DFT results

When an antimony-for-silicon substitution (6-fold site) in NbReSi (niobium rhenium silicide) (P31m) (1 out of 9) is calculated with PET-OMAD-S (machine-learned potential), the substitution energy is 2.8 eV.
When a neutral Sr vacancy in SrPd3O4 (Pm-3n) (32-atom cell) is calculated with r2SCAN, the mean radial displacement of the defect's first coordination shell (positive outward) is 0.022 angstrom and the maximum displacement of a host atom from its unrelaxed position is 0.057 angstrom.
We ran r2SCAN on a neutral Zn vacancy in Cd2ZnS3 (Imm2) (30-atom cell) and found that its mean radial displacement of the defect's first coordination shell (positive outward) is 0.006 angstrom and its maximum displacement of a host atom from its unrelaxed position is 0.097 angstrom.
We ran PBEsol on hexagonal close-packed Y(0001) (t_film = 8.4 Å) and found that its average nearest-neighbor distance ⟨d_NN⟩ is 3.434 angstrom, its z_max − z_min of the slab's atomic positions is 5.472 angstrom and its minimum interatomic distance is 3.434 angstrom.
We ran r2SCAN on a titanium-for-tantalum substitution (site 2 of 2) in ordered Na0.5Li0.5TaO3 (R3) (1 out of 8) and found that its largest local magnetic moment (spin contribution) is 0.138 μ_B.
We ran r2SCAN on a germanium-for-aluminum substitution (site 2 of 2) in defect chalcopyrite ZnAl2Se4 (x_Ge = 25%) and found that its cell parameter a is 5.630 angstrom, its cell length c is 10.94 angstrom, its mean distance between the dopant and its 4 nearest neighbours is 2.539 angstrom and its lattice volume change on a per-atom basis is 2.410 %.
We ran PBEsol on a slab model of the (100) surface of Au3In intermetallic (about 7 Å thick, with cobalt in place of the outermost gold) and found that its work function φ is 4.6 eV.
We ran r2SCAN on Ba2SrPbHf4O12 (I4/mmm) (remark: doubtful) and found that its electron effective mass m* is 0.54 m₀.
We ran HSE06@PBE on the (010) facet of GaAlS3 (gallium aluminum sulfide) (Cc) (t_film = 12.8 Å) and found that its calculated minimum direct band gap is 3.214 eV.
When the (001) surface of CrB-type CaSi (Cmcm) (3.9 Å film) is calculated with PBE+D3(BJ), the D(E) averaged from about 0.2 eV below to about 0.2 eV above E_F is 1.231 states/eV per atom.
When a lead-for-tantalum substitution (next to 4 Mo and 4 W) in Ta2WMo2 intermetallic (I4mm) (x_Pb = 25%) is calculated with PBEsol, the cell parameter a is 3.197 angstrom, the cell length c is 16.35 angstrom, the mean distance between the dopant and its 8 nearest neighbours is 2.873 angstrom and the lattice volume change on a per-atom basis is 3.144 %.
When neutral hydrogen in an interstitial position in AlP (aluminum phosphide) (I-4m2) (biaxially strained by -2% in the (001) plane, cell of 32 atoms) is calculated with PBEsol, the maximum displacement of a host atom from its unrelaxed position is 0.845 angstrom.